First-principles data

GeSe (germanium selenide) [I4/m] | r2SCAN+rVV10 | electron DOS mass mde 1.8 m_0 | 300 K effective density of conduction-band states NC 6.3e+19 per cm³ | splitting between the lowest and second-lowest conduction bands 0.41 eV | mh 0.25 m_0 | density of states effective mass of holes 2.5 m_0 | hole effective density of states (Nv) at 300 K 1e+20 per cm³
PuMnTlSe3 [Cmcm] | r2SCAN+rVV10 | electron DOS mass mde 9.9 m_0 | 300 K effective density of conduction-band states NC 7.8e+20 per cm³ | energy separation to the next conduction band of the same spin 0.00 eV | mh 7.6 m_0 | density of states effective mass of holes 8.6 m_0 | hole effective density of states (Nv) at 300 K 6.3e+20 per cm³